Calculated properties

formula & case & method & remark & result \\
\hline
interstitial H near the interface of Si3N4 on GaN(1-100) & 0.0 Å into the GaN from interface 2, bonded to 1 N at charge +1, bonded to 1 Si at charge -1 & HSE06 & one site in one model; a metastable level; the defect moves or rebonds away from this site; the H stays a proton, with its electrons on the stack's own atoms; its depth differs with its charge; this method missed its lab check; includes rebonding & vertical transition level relative to the valence band maximum of GaN, q = -1 → 0 0.97 eV; structural relaxation energy after vertical charging, q = -1 to q = 0 1.89 eV; ΔQ (0/-1) 8.9 amu^½ Å \\
V_Ga close to the coherent Al$_{0.25}$Ga$_{0.75}$N/GaN(0001) heterointerface, Al$_{0.25}$Ga$_{0.75}$N strained to GaN & 6.2 Å into GaN from interface 1, Ga-face GaN (0001) / Al$_{0.25}$Ga$_{0.75}$N, 4-fold N coordination & HSE06 & one site in one model; a metastable level; the defect moves or rebonds away from this site; a broken-symmetry spin state; this method missed its lab check; includes rebonding & vertical transition level relative to the valence band maximum of GaN, q = +2 → +1 1.99 eV; structural relaxation energy after vertical charging, q = +2 to q = +1 1.03 eV; ΔQ (+2/+1) 12.0 amu^½ Å \\